Calculated properties

At the r2SCAN level, Ba1 Eu1 Ge6 Ir2 (Amm2) (remark: without LO-TO splitting) shows a highest zone-center phonon frequency of 247 cm-1.
At the PET-MAD-S 1.6 (machine-learned potential) level, B1 C1 Ti2 (Amm2) (remark: without LO-TO splitting) shows a highest zone-center phonon frequency of 670 cm-1.
At the MACE-MPA-0 (machine-learned potential) level, SnCo3Ge2 (P6/mmm) (remark: without LO-TO splitting) shows a highest zone-center phonon frequency of 278 cm-1.
According to GAM, ordered MgS0.5Te0.5 (P3m1) (remark: without LO-TO splitting) has a highest zone-center phonon frequency of 356 cm-1.
At the PBEsol level, H1 K1 Sn1 (Ama2) (remark: without LO-TO splitting) shows a highest zone-center phonon frequency of 1469 cm-1.
At the PET-OMAD-S (machine-learned potential) level, Ca2MgY (P4mm) (remark: without LO-TO splitting) shows a highest zone-center phonon frequency of 202 cm-1.
At the HSE06 level, Mg4ZnO5 (R3m) (remark: without LO-TO splitting) shows a highest zone-center phonon frequency of 685 cm-1.
At the MACE-MPA-0 (machine-learned potential) level, Co2 P2 Zr1 (P-3m1) (at 3 GPa) (remark: without LO-TO splitting) shows a highest zone-center phonon frequency of 388 cm-1.
At the PBEsol level, Bi1 Cl6 Cs2 Li1 (Fm-3m) (remark: without LO-TO splitting) shows a highest zone-center phonon frequency of 273 cm-1.
According to HSE06, Br1 F2 Rb1 (R-3m) (remark: without LO-TO splitting) has a highest zone-center phonon frequency of 476 cm-1.
At the PET-MAD-S 1.6 (machine-learned potential) level, B2 Pt1 Rh1 (I-4m2) (at 1.5 GPa) (remark: without LO-TO splitting) shows a highest zone-center phonon frequency of 849 cm-1.
According to PET-OMat-S (machine-learned potential), Li1 Ni1 Sc1 Si1 (F-43m) (+2.4% biaxial strain in the (001) plane, other dimensions held) (remark: without LO-TO splitting) has a highest zone-center phonon frequency of 427 cm-1.
According to GFN1-xTB (tight binding), W4S3Se5 (P3m1) (+1.2% biaxial strain in the (0001) plane) (remark: doubtful: it relaxed to a cell whose proportions differ from the given one's by over 8%; without LO-TO splitting) has a highest zone-center phonon frequency of 412 cm-1.
According to r2SCAN, Ba2CaTe3 (P-3m1) (remark: without LO-TO splitting) has a highest zone-center phonon frequency of 186 cm-1.
According to r2SCAN, Ga3 Pd2 (P-3m1) (remark: without LO-TO splitting) has a highest zone-center phonon frequency of 221 cm-1.
According to PET-OMAD-S (machine-learned potential), Ni2 Sc1 Si2 (I4/mmm) (remark: without LO-TO splitting) has a highest zone-center phonon frequency of 478 cm-1.
At the HSE06 level, Au3 In1 Sc4 (R-3m) (at 1.5 GPa) (remark: without LO-TO splitting) shows a highest zone-center phonon frequency of 228 cm-1.
According to r2SCAN, Bi1 Cu2 Li1 S4 (I-42m) (-1.5% biaxial strain in the (001) plane) (remark: without LO-TO splitting) has a highest zone-center phonon frequency of 424 cm-1.
According to EAM (force field), Ta4 W5 (P-3m1) (remark: without LO-TO splitting) has a highest zone-center phonon frequency of 187 cm-1.
According to HSE06, CsAgHfF6 (P312) (+6.75% shear strain between [1-100] and [11-20]) (remark: without LO-TO splitting) has a highest zone-center phonon frequency of 576 cm-1.
At the PBEsol level, L10 VPt (+2% biaxial strain in the (001) plane) (remark: without LO-TO splitting) shows a highest zone-center phonon frequency of 220 cm-1.
At the SevenNet-l3i5+D3(BJ) (machine-learned potential) level, CsRbP2F8 (C2) (remark: without LO-TO splitting) shows a highest zone-center phonon frequency of 810 cm-1.
At the PBEsol level, C3 Ge1 Sn2 (P3m1) (remark: without LO-TO splitting) shows a highest zone-center phonon frequency of 728 cm-1.
According to PBEsol, Ag1 Te1 Tl1 (P4/nmm) (remark: without LO-TO splitting) has a highest zone-center phonon frequency of 112 cm-1.